r2SCAN predicts that MgCu2SiS2TeSe in Cm, #8 has a volume of 21.4 Å³ per atom.